Ba2Te2S5 (P-1, No. 2) | HSE06 | calculated least direct gap 1.35 eV | calculated band gap with spin-orbit coupling 1.15 eV | calculated least direct gap with spin-orbit coupling 1.35 eV
ordered Sr0.5Ca0.5As (P-62m, No. 189) | r²SCAN+rVV10 | interband onset 1.65 eV | sunlight absorbed by an opaque piece 68 % | daylight through a 10 nm film 38 % | width of hyperbolic range 0.00 eV | mean interband ε2 from 800 to 2500 nm 0.18
CsFe(SeO4)2 (P-3m1, No. 164) | r²SCAN+U shifted to the HSE06 gap | refractive index at 589 nm (across c) 1.76 | refractive index at 589 nm (along c) 1.75
TlMnPuCl6 (P-31c, No. 163) | r²SCAN+U+rVV10 | electron density of states mass 11 m_e | effective density of conduction states at 300 K 9.7e+20 per cm³ | distance to the next conduction band of its spin 0.00 eV | distance to the conduction bottom of the other spin 1.68 eV | hole density of states mass 24 m_e | effective density of valence states at 300 K 2.9e+21 per cm³
K2CuBr2Cl2 (Cmmm) | r²SCAN+rVV10 | volume 30.0 Å³/atom
MgIn3Sn2 (Cmmm) | r2SCAN | width of hyperbolic range 0.00 eV | mean interband ε2 from 800 to 2500 nm 84
YCoP (P6_3/mmc, No. 194) | r2SCAN | bulk modulus 131 GPa
Sc3Si (Pnma, No. 62) | r2SCAN | field gradient Vzz (Si) 1.97 ×10²¹ V/m² | field gradient's asymmetry (Si) 0.79
beta-hafnium nitride bromide (R-3m, No. 166) | r²SCAN+rVV10 | elastic constant (C11) 188 GPa | elastic constant (C12) 81.8 GPa | elastic constant (C13) 15.5 GPa | elastic constant (C33) 51.2 GPa | elastic constant (C44) 10.3 GPa | elastic constant (C14) 3.1 GPa
BaIrSn5 (P4/mmm, No. 123) | r2SCAN | states at Fermi level with spin-orbit coupling 0.29 per eV per atom
Sr2MnCrO6 (Fm-3m, No. 225) | r²SCAN+U | mean Bader basin volume (Sr) 14.7 Å³ | mean Bader basin volume (Mn) 6.5 Å³ | mean Bader basin volume (Cr) 6.7 Å³ | mean Bader basin volume (O) 11.3 Å³
LaYNpO6 (P-31c, No. 163) | r2SCAN | formation energy -3.49 eV/atom
HfZrTiNi3PdAs4 (Pm, No. 6) | r2SCAN | quadrupole coupling size (Zr) 16.2 MHz | highest NQR line (Zr) 4.75 MHz | field gradient Vzz (Ti) -2.22 ×10²¹ V/m² | field gradient's asymmetry (Ti) 0.09 | quadrupole coupling size (Ti) 13.2 MHz | highest NQR line (Ti) 2.83 MHz
Pd8Al21 (I4_1/a, No. 88) | r2SCAN | states at the Fermi level per eV per atom of its element (Pd 4d) 0.10 | states at the Fermi level per eV per atom of its element (Al 3p) 0.18
ScHf3Cu2 (P4mm, No. 99) | r2SCAN | states at the Fermi level 0.80 per eV per atom
SrLa2IrO6 (P2_1/c, No. 14) | r2SCAN | electrons per atom (filled shells, La 5d) 1.2 | band centre from the valence band top (filled shells, La 5d) -3.98 eV | electrons per atom (filled shells, La 4f) 0.2 | band centre from the valence band top (filled shells, La 4f) -2.96 eV | electrons per atom (filled shells, Ir 5d) 6.7 | band centre from the valence band top (filled shells, Ir 5d) -3.36 eV
FeAlF6 (R-3, No. 148) | r²SCAN+U | bulk modulus 35 GPa
SrAgScSe2S (Cmcm, No. 63) | r2SCAN | hole mass (along a) 0.31 m_e | hole mass (along b) 1.1 m_e | hole mass (along c) 1.3 m_e
Nb10Si3B3 (Fmm2) | r2SCAN | interband ε2 (3 eV) 17 | interband ε2 (5 eV) 13
Er2CdS4 spinel | r2SCAN | mean Bader basin volume (Er) 14.7 Å³ | mean Bader basin volume (Cd) 21.2 Å³ | mean Bader basin volume (S) 30.7 Å³
MgCuAl4 (Cmcm, No. 63) | r2SCAN | quadrupole coupling size (Cu) 4.98 MHz | highest NQR line (Cu) 2.49 MHz
CsRb2Cl3 (P-3m1, No. 164) | r²SCAN+rVV10 | electron mass (in the ab plane) 0.43 m_e | electron mass (along c) 0.44 m_e
Ni14PtGe (Amm2) | r2SCAN | net magnetic moment 0.60 μB/atom
Na2TiVO5 (Cmc2_1, No. 36) | r²SCAN+U shifted to the HSE06 gap | refractive index at long wavelengths 1.97 | electronic permittivity 3.87 | refractive index at 589 nm 2.02 | birefringence at long wavelengths 0.063 | birefringence at 589 nm 0.081 | Abbe number 22
Tl4Zn3F10 (I4/mmm, No. 139) | r2SCAN | mean electron effective mass 0.76 m_e
Sc2Nb (C2/m, No. 12) | r2SCAN | elastic constant (C11) 138 GPa | elastic constant (C12) 38.8 GPa | elastic constant (C13) 57.7 GPa | elastic constant (C22) 152 GPa | elastic constant (C23) 46.7 GPa | elastic constant (C33) 158 GPa
Cu8Zn2Si (C2/m) | r2SCAN | states at the Fermi level per eV per atom of its element (Cu 3d) 0.086 | states at the Fermi level per eV per atom of its element (Zn 3d) 0.007 | states at the Fermi level per eV per atom of its element (Si 3p) 0.50
TlTaOCl4 (C2, No. 5) | r²SCAN+rVV10 | hole mass (at 4° from c) 0.37 m_e | hole mass (along b) 1.5 m_e | hole mass (at 4° from the normal to the bc plane) 2.3 m_e
TiRuSn (Pnma) | r2SCAN | electrons per atom (filled shells, Sn 5p) 2.8 | band centre from the Fermi level (filled shells, Sn 5p) -3.81 eV
ThTc4Ge2 (Cmmm, No. 65) | r2SCAN | formation energy -0.48 eV/atom
ordered RbGdTe0.5S1.5 (P3m1, No. 156) | HSE06 | calculated least direct gap 1.77 eV | calculated band gap with spin-orbit coupling 1.55 eV
V2Pd8Cu (Immm, No. 71) | r2SCAN | formation energy -0.16 eV/atom